r2SCAN+rVV10 gives a freestanding 6-cation-layer (001) slab cleaved from bulk C2/m β-Ga2O3 (Miller indices referred to a 12.2 × 3.0 × 5.8 Å cell, 2×1 surface cell, 2 HF adsorbed per 37 Å² cell on each surface) (remark: not checked against measurements) a surface stress along the cell's 6.08 Å edge (positive if tensile) of -0.91 N/m, a surface stress perpendicular to the cell's 6.08 Å edge (positive if tensile) of -0.60 N/m and a magnitude of the shear surface stress along the cell's 6.08 Å edge of 0.00 N/m.